Calculated properties

Cu2P in Fm-3m
functional: PBEsol, Reuss's bound at 300 K
Reuss bulk modulus at 300 K by PBEsol: 130.9 GPa

Y₃CdC in No. 221
functional: r2SCAN+rVV10
density: 5.46 g/cm³
energy above competing phases: 6 meV/atom
cohesive energy: 4.86 eV/atom
states at Fermi level: 0.57 per eV per atom

NaPd₂In in No. 139
functional: r2SCAN
volume: 17 Å³ per atom

Cu₃NbPdTe₄ in No. 215
functional: r2SCAN
calculated band gap: 1.0 eV